Relaxed structures from a DFT study of an adlayer of atomic C on Al-terminated NiAl(100)

They can include metastable forms and reference structures, such as a clean host or a free molecule. Learned potentials proposed many of the starting structures, and made any amorphous part.

A slab (Al48Ni36), relaxed in rev-vdW-DF2 with the first 48 atoms held:
84
Lattice="10.3862 0 0 -3.9947 9.5872 0 0 0 22.5" pbc="T T F"
Al 1.997 0.4 6
Al 5.992 1.198 6
Al -0.399 1.997 6
Al 3.595 2.796 6
Al 7.59 3.595 6
Al 1.198 4.394 6
Al 5.193 5.193 6
Al -1.198 5.992 6
Al 2.796 6.791 6
Al 6.791 7.59 6
Al 0.399 8.389 6
Al 4.394 9.188 6
Ni 0 0 7.44
Ni 3.995 0.799 7.44
Ni 7.989 1.598 7.44
Ni 1.598 2.397 7.44
Ni 5.593 3.196 7.44
Ni -0.799 3.995 7.44
Ni 3.196 4.794 7.44
Ni 7.19 5.593 7.44
Ni 0.799 6.392 7.44
Ni 4.794 7.19 7.44
Ni -1.598 7.989 7.44
Ni 2.397 8.788 7.44
Al 1.997 0.4 8.881
Al 5.992 1.198 8.881
Al -0.399 1.997 8.881
Al 3.595 2.796 8.881
Al 7.59 3.595 8.881
Al 1.198 4.394 8.881
Al 5.193 5.193 8.881
Al -1.198 5.992 8.881
Al 2.796 6.791 8.881
Al 6.791 7.59 8.881
Al 0.399 8.389 8.881
Al 4.394 9.188 8.881
Ni 0 0 10.321
Ni 3.995 0.799 10.321
Ni 7.989 1.598 10.321
Ni 1.598 2.397 10.321
Ni 5.593 3.196 10.321
Ni -0.799 3.995 10.321
Ni 3.196 4.794 10.321
Ni 7.19 5.593 10.321
Ni 0.799 6.392 10.321
Ni 4.794 7.19 10.321
Ni -1.598 7.989 10.321
Ni 2.397 8.788 10.321
Al 1.997 0.399 11.775
Al 5.992 1.199 11.775
Al -0.399 1.997 11.775
Al 3.595 2.797 11.775
Al 7.59 3.595 11.775
Al 1.199 4.394 11.775
Al 5.193 5.193 11.775
Al -1.198 5.992 11.775
Al 2.796 6.791 11.775
Al 6.791 7.59 11.775
Al 0.399 8.389 11.775
Al 4.394 9.188 11.775
Ni 0 -0.001 13.262
Ni 3.994 0.799 13.261
Ni 7.989 1.598 13.261
Ni 1.598 2.397 13.26
Ni 5.593 3.196 13.261
Ni -0.799 3.995 13.262
Ni 3.196 4.794 13.262
Ni 7.191 5.592 13.259
Ni 0.799 6.391 13.261
Ni 4.793 7.191 13.262
Ni -1.598 7.989 13.261
Ni 2.397 8.788 13.258
Al 1.997 0.4 14.628
Al 5.992 1.198 14.627
Al -0.399 1.997 14.628
Al 3.595 2.796 14.628
Al 7.589 3.595 14.628
Al 1.199 4.394 14.628
Al 5.194 5.193 14.628
Al -1.199 5.992 14.628
Al 2.795 6.792 14.628
Al 6.791 7.589 14.628
Al 0.4 8.389 14.627
Al 4.393 9.188 14.628
